Simulation summary

crystal & space group & case & method & remark & result \\
\hline
Zr$_{3}$TiO & Pm$\bar{3}$m, No. 221 & - & DFT-HSE06 & - & DOS within ~0.2 eV of E$_{F}$ 0.650 states/eV per atom; shear modulus (VRH average) 86.90 GPa; polycrystalline Young's modulus (Hill) 216.6 GPa; single-crystal elastic constant C11 244.6 GPa; single-crystal elastic constant C12 91.31 GPa; single-crystal elastic constant C44 94.49 GPa \\
Zr$_{2}$N$_{2}$Se & P6$_{3}$/mmc, No. 194 & - & PET-OMAD-S+D3(BJ) (machine-learned potential) & without LO-TO splitting & highest-frequency Γ mode without LO–TO splitting 626 1/cm \\
Sr$_{3}$La$_{3}$P$_{3}$TeSe$_{2}$ & Cm, No. 8 & - & DFT-r2SCAN & - & direction-averaged optical dielectric constant 7.464; n$_{∞}$ (orientational average) 2.732 \\
Ba$_{2}$InSi$_{3}$ & Cm, No. 8 & - & HSEsol & - & mean atomic volume 27.1 A^3/atom \\
Ni8N & Fm-3m & - & DFT-r2SCAN & - & DOS within ~0.2 eV of E$_{F}$ 1.174 states/eV per atom; spin polarization near the Fermi level -50.87 %; highest spin magnetic moment among all atomic sites 0.827 μ_B \\
rhombohedral YOCl & - & - & DSH & - & calculated minimum direct band gap 8.094 eV \\
Zr$_{3}$TiC & Pm$\bar{3}$m, No. 221 & - & DFT-HSE06 & - & calculated energy gap 0.00 eV \\
RbNaLiAs & R3m, No. 160 & - & DFT-PBEsol & without LO-TO splitting & highest-frequency Γ mode without LO–TO splitting 311 1/cm \\
Co$_{2}$FeAl & P4/mmm, No. 123 & - & TM & - & mean atomic volume 11.2 A^3/atom \\
trigonal lithium barium strontium arsenide Li2BaSrAs2 & No. 164 & at the lattice parameters of Li2BaSrP2 & DFT-r2SCAN & - & calculated minimum direct band gap 1.394 eV \\
MgCdS2 & P-4m2 & -3.6% biaxial strain in the (001) plane & PBEsol+D3(BJ) & - & strain energy per atom 9.358 meV atom⁻¹; mean in-plane stress σ$_{∥}$ (positive = tensile) -1.844 GPa \\
NiCo$_{5}$ & P2/m, No. 10 & - & BEEF-vdW & doubtful: it includes the strain energy of another functional's geometry & formation energy 0.02 eV/atom \\